ZnInGaO4 (R3m), B on Ga's site, ordered model, charge +2, B relaxed off the site; r2SCAN meta-GGA; B off-site displacement Δr 0.51 Å
quartz (silicon dioxide) (P3221, no. 154), Hf substitutional on Si adjacent to H at an interstitial site (Hf_Si–H_i), charge 0, spin 1/2, about C1 symmetry, nucleus: O with 1 Si at 1.60 Å and 1 Hf at 1.93 Å, 2.43 Å from the atom with the most spin; r2SCAN on HSE06 geometries (remark: this charge is never the stable one; in a test radical the isotropic part was over 25% off the all-electron value); a_iso(¹⁷O) -11.9 MHz; ¹⁷O anisotropic hfi parameter (A∥ − a)/2 -7.63 MHz